Simulation summary

crystal; symmetry; theory; remark; formation energy [eV per atom]
BiPt₄Sc₄Sb₃; P-43m, No. 215; DFT (PBEsol); -; -1.13
ordered Sn₀.₅Ge₀.₃Si₀.₂; R3m, No. 160; SevenNet-0 (machine-learned potential); -; 0.11
InAgAu₂Sb; P3m1, No. 156; PET-OMat-S (machine-learned potential); -; -0.07
In₂NaRbSi₂; P4mm, No. 99; BEEF-vdW; -; 0.10
YLiTe₂; I4₁/amd, No. 141; PET-OMat-S (machine-learned potential); -; -1.30
TaRh2; Cmcm; PET-OMat-S (machine-learned potential); -; -0.45
Ca₆SSe₅; C2/m, No. 12; r2SCAN meta-GGA; -; -2.35
GaAl₄P₃Se₃; Pmm2, No. 25; SCAN+rVV10; -; -0.79
SnAg₃NaSe₄; P-43m, No. 215; r2SCAN meta-GGA; -; -0.32
CdPbSSe; C2/m, No. 12; SevenNet-0 (machine-learned potential); -; -0.52
SnSc₂Se₅; P-1, No. 2; rVV10; -; -1.02
HgPb₄STe₄; R3m, No. 160; r2SCAN meta-GGA; -; -0.30
InAlCdGeSbAs₃; P1, No. 1; r²SCAN+D3(BJ); doubtful: it includes the strain energy of another functional's geometry; -0.24
In₂CuAgTe₄; I-42m, No. 121; HSE06 hybrid DFT; -; -0.42
Cd₄GeS₅; I4/mmm, No. 139; MS1; -; -0.42
Ru₂LiB₂; P4/mbm, No. 127; HSE06 hybrid DFT; -; -0.44